First-principles data

Calculations on the Al–Co pair (neutral atoms, isolated) (lowest electronic state found, head-on collision, by centre-of-mass energy) with scalar-relativistic CCSD(T) (remark: not checked against measurements; less sure, as one determinant describes the pair poorly) yield a distance of closest approach (at 1 eV) of 1.725 Å and a distance of closest approach (at 30 eV) of 1.119 Å.
With r²SCAN+rVV10, we obtain for $\mathrm{Cu_{As}}$ in monoclinic As$_{2}$Se$_{3}$ (#12) (on the 4i site with 6 Se neighbours at a mean 2.68 Å) a Bader charge of the Cu atom (defect charge +2) of 0.43 e, a Bader charge of the Cu atom (defect charge -1) of 0.52 e, a Bader charge of the Cu atom (defect charge -2) of 0.41 e and a Bader charge of the Cu atom (defect charge -4) of 0.40 e.
Calculations on CH$_{3}$CH(CH$_{3}$)OH* on Si-terminated TiSi$_{2}$(021) (C49 phase, cell with a < c < b) with detailed balance with unit sticking on rev-vdW-DF2 (remark: this method missed its lab check on binding energies) yield a log10 of the desorption rate constant in s⁻¹ (200 °C) of 10.2, a log10 of the desorption rate constant in s⁻¹ (300 °C) of 11.2 and a log10 of the desorption rate constant in s⁻¹ (400 °C) of 11.9.
With scalar-relativistic MP2, we obtain for the Br–Ru pair (neutral atoms, isolated) (lowest electronic state found, relative to the separate atoms) (remark: not checked against measurements) an interaction energy (0.45 Å apart) of 3226.0 eV, an interaction energy (0.5 Å apart) of 2294.3 eV, an interaction energy (0.6 Å apart) of 1238.7 eV, an interaction energy (0.7 Å apart) of 730.3 eV, an interaction energy (0.8 Å apart) of 452.8 eV and an interaction energy (0.9 Å apart) of 285.1 eV.
Calculations on oxygen-deficient ferroelectric o-phase ZrO$_{2}$ (Pca2_1), uncompensated, O-site vacancy fraction 1.56% (stress-free, Zr32O63 cell, uniform polarization reversal through the tetragonal structure) with r²SCAN+rVV10 (remark: this method missed its lab check; real films switch at far lower fields) yield an intrinsic coercive field from the path's steepest slope (forward) of 10.7 MV/cm and an intrinsic coercive field from the path's steepest slope (backward) of 10.8 MV/cm.
With DFT (PBEsol), we obtain for rock salt Ga0.75Sc0.25N with Gd on 4.17% of the cation sites (stress-free, one quasi-random Ga34Sc12Gd2N48 cell) (remark: not checked against measurements) a lattice constant a of 4.332 Å.
With optB88-vdW//rev-vdW-DF2, we obtain for CO* on CoSi$_{2}$(111) (Si-terminated) with 8.1 O per nm² pre-adsorbed (1.12 nm² cell) (remark: the same calculation in rev-vdW-DF2 missed its lab check on clean surfaces; the surface itself rearranges; the layer rearranges into a lower form than its reference; the layer has a lower arrangement that the search missed; the search may have missed a lower arrangement of the layer; may include a further rebuilding of the surface) an adsorption energy (negative if bound) of -1.13 eV and a change in adsorption energy from the clean surface (positive if weaker) of 0.31 eV.
Calculations on one triplet O2 molecule in porous organosilica glass (SiCOH) with Me/Si = 2/3 (simulation cell: Si$_{27}$C$_{18}$O$_{45}$H$_{54}$) (at one cell's lowest site, centred 3.1 Å from the nearest atom of the undisturbed glass, closest contact O to H 2.83 Å, at rest) with r²SCAN+rVV10 (remark: the glass is a bond-switching model; the search can miss sites where the gas takes an electron or reacts) yield a harmonic wavenumber of the guest with the glass held still (highest mode) of 1640 cm-1, a harmonic wavenumber of the guest with the glass held still (2nd highest mode) of 80 cm-1, a harmonic wavenumber of the guest with the glass held still (3rd highest mode) of 60 cm-1, a harmonic wavenumber of the guest with the glass held still (4th highest mode) of 50 cm-1, a harmonic wavenumber of the guest with the glass held still (5th highest mode) of 40 cm-1 and a harmonic wavenumber of the guest with the glass held still (6th highest mode) of 40 cm-1.
With harmonic transition-state theory on r²SCAN+rVV10//rev-vdW-DF2, we obtain for the reaction TaF5* + AlI2* → TaF4* + AlFI2* on Al-terminated Al3Ta(110) (remark: the same calculation in rev-vdW-DF2 missed its lab check on barriers) a log10 of the forward rate constant in s⁻¹ (200 °C, per site at unit coverages) of 11.7, a log10 of the forward rate constant in s⁻¹ (300 °C, per site at unit coverages) of 11.9, a log10 of the forward rate constant in s⁻¹ (400 °C, per site at unit coverages) of 12.1 and a log10 of the backward rate constant in s⁻¹ (300 °C, per site at unit coverages) of 4.7.
Calculations on $\mathrm{Au_{Al}}$ in AlAs with HSE06 hybrid DFT yield a highest stable charge of 1 e and a lowest stable charge of -2 e.
Calculations on the gas-phase dissociative ionization e⁻ + HfCpF → HfCp⁺ + F + 2 e⁻ with CCSD(T)//ωB97X-D3(BJ) (remark: not checked against measurements; a ground state's spin is unsure) yield a thermochemical threshold energy at 0 K of 12.96 eV.
With HSE06-D3(BJ)//r²SCAN+rVV10, we obtain for the reaction O-H* + O-Hf(C5H5)(NMe2)2* → (O)2Hf(C5H5)(NMe2)* + HNMe2 (later ligand exchange; following O-H* + HfCp(NMe2)3 → O-Hf(C5H5)(NMe2)2* + HNMe2; the grafted Hf is bonded to one O and one OH of the surface) on OH-terminated amorphous HfO$_{2}$ (6.7 OH/nm²) (1.19 nm² cell) (remark: not checked against measurements; includes a rearrangement after desorption; one patch of a glass that a learned potential made) a desorption energy of the gaseous product of -0.33 eV.
With RPBE at r²SCAN's lattice, we obtain for P on Si's site next to interstitial H in HfSiO4 (I41/amd) (charge -2, C1 symmetry, local vibrational mode: the highest of 2, mainly a stretch of Si-H) (remark: the structure may be metastable in r2SCAN; rough, as the stretch pulls hard on its neighbours) a harmonic wavenumber of 2022 cm-1.
With HSE06 hybrid DFT, we obtain for $\mathrm{Ga_{In}}$ in bixbyite In$_{2}$O$_{3}$ (#206) (charge +1, spin 1/2, on the In site with 6 O at a mean 2.18 Å, about C1 symmetry, nucleus: In with 6 O at 2.11 to 2.26 Å, 4.81 Å from the atom with the most spin) (remark: the isotropic part lacks core polarization) an isotropic ¹¹⁵In hyperfine coupling a of -41.3 MHz and an axial ¹¹⁵In hyperfine coupling b (A∥ = a + 2b) of 1.48 MHz.
With scalar-relativistic r²SCAN, we obtain for the Ca–Zn pair (neutral atoms, isolated) (lowest electronic state found, positive if the Zn end is positive) a dipole moment (1.8 Å apart) of -7.60 D, a dipole moment (2 Å apart) of -1.21 D, a dipole moment (2.2 Å apart) of -1.48 D, a dipole moment (2.4 Å apart) of -1.84 D, a dipole moment (2.6 Å apart) of 1.02 D and a dipole moment (2.8 Å apart) of 0.70 D.
Calculations on a free-standing (100) slab, 1.27 nm thick, of cubic CoAl (#221) (9 atomic layers, both faces Al-terminated, 300 K, current along [011]) with RPBE on rescaled PBEsol geometries (remark: not checked against measurements) yield a ballistic conductance per width of 9.31 G₀/nm, a ballistic conductance per cross-sectional area of 0.558 ×10¹⁵ S/m², a ratio to the bulk's ballistic conductance per area of 1.33, a ratio to the bulk's conductivity (at the same constant relaxation time) of 1.35 and a share of the ballistic conductance in the majority spin channel of 79 %.
With r²SCAN on r²SCAN+rVV10 geometries, we obtain for 2H-WSe$_{2}$ (space group P63/mmc) with Ta replacing 4.17% of the W atoms (6.7×10²⁰ cm⁻³) (bulk layered crystal, periodic array of neutral dopants, at the undoped r2SCAN+rVV10 lattice, no spin-orbit coupling) (remark: not checked against measurements) a number of free holes per dopant of 1.
With RPBE//rev-vdW-DF2, we obtain for the reaction HMe-amd* → Me-amd* + H* on Co/Si-terminated CoSi(100) (HMe-amd: N,N'-dimethylacetamidine, Me-amd: N,N'-dimethylacetamidinate) an activation barrier from the adsorbed reactant of 0.45 eV and an energy of the transition state relative to the gas-phase reactant of 0.06 eV.
Calculations on a Ga atom (bonded to 5 O at 1.87 to 2.07 Å) in InGaZnO$_{4}$ quenched into the amorphous state at 3 K ps⁻¹ (defect-free, quenched sample 4) with LAK on r²SCAN geometries (remark: such values missed their lab check; a learned potential made the glass) yield a quadrupole coupling C_Q of ⁷¹Ga of 8.1 MHz.
With r²SCAN+rVV10, we obtain for the reaction O-H* + Ta(NMe2)5 → O-Ta(NMe2)4* + HNMe2 (first ligand exchange) on hydroxylated α-Al2O3(0001), with 15.3 bridging OH per nm² (1.37 nm² cell) (remark: other bonds change too) a length of the new Ta-O bond in the product of 1.87 Å.
With r2SCAN meta-GGA, we obtain for $\mathrm{Co_{i}}$ in hexagonal TaB$_{2}$ (#191) (remark: not checked against measurements; the ideal crystal is unstable in this method; it pushes an atom of B off its site) a solution energy (against bulk Co) of 4.09 eV.
With r²SCAN+rVV10 + spin-orbit coupling, we obtain for a vacancy of B in free-standing monolayer h-BN (remark: such values missed their lab check) a transition level above valence band (0/-1) of 1.72 eV, a transition level relative to the vacuum level (0/-1) of -4.32 eV, a transition level above valence band (-1/-2) of 5.56 eV and a transition level relative to the vacuum level (-1/-2) of -0.48 eV.
With r²SCAN+rVV10//rev-vdW-DF2, we obtain for Al(CH$_{3}$)$_{3}$ adsorbed on the Al/Ni-terminated (110) surface of NiAl at an acetylacetonate precoverage of 2.4 nm⁻² (1.64 nm² cell, acac: acetylacetonate) (remark: the same calculation in rev-vdW-DF2 missed its lab check on clean surfaces) an adsorption energy (negative if bound) of -0.77 eV.
With PBEsol ΔSCF on HSE06 geometries, we obtain for an In atom (bonded to 5 O at 2.10 to 2.20 Å; 0.6 Å into the amorphous Al2O3 from the interface) in a stack of amorphous Al2O3 on amorphous In3GaZn2O8 (remark: atoms' shifts narrowly missed their lab check; one small model of the interface; includes this model's interface dipole) a core-level In 3d binding-energy shift (relative to the mean line inside the amorphous In3GaZn2O8) of 0.39 eV, an initial-state part of the In 3d shift (relative to the mean line inside the amorphous In3GaZn2O8) of 0.13 eV and a final-state (screening) part of the In 3d shift (relative to the mean line inside the amorphous In3GaZn2O8) of 0.26 eV.